First-principles data

| compound | space group | system | method | remark | result |
|---|---|---|---|---|---|
| CaHf2Ir2(100) | I4/mmm, tetragonal | d_slab = 4.4 Å | EV93 | - | computed bandgap energy 0.00 eV |
| LaIrSbO6 | P312 | - | hybrid DFT (HSE06) | doubtful | computed bandgap energy 0.67 eV |
| Al3AsGa3Sb5 | Pm, monoclinic | point defect Sn_Ga (site 1 of 3), on 1 of 6 sublattice sites | DFT (r2SCAN) | - | lattice constant a 7.534 Å; cell length b 4.335 Å; cell parameter along the c axis 10.57 Å; average distance from the impurity site to the 4 nearest atoms 2.814 Å; lattice volume change on a per-atom basis 2.587 % |
| Mg2N4TiZr | P2/m, monoclinic | neutral point defect Vac_Zr, calculated in a cell of 48 atoms | mTASK | doubtful: the moment doesn't fit the electron count, so bands are partly filled on this k-mesh | net μ_spin per cell 3.854 μ_B; maximum atom-resolved spin moment 0.573 μ_B |